Simulation summary

- MoWFe₂Ga₄Ge₄ (I4̄2m): r2SCAN (remark: doubtful: it includes the strain energy of another functional's geometry) formation energy referenced to the P4̄m2 phases of MoFeGa₂Ge₂ and WFeGa₂Ge₂ -0.505 meV per atom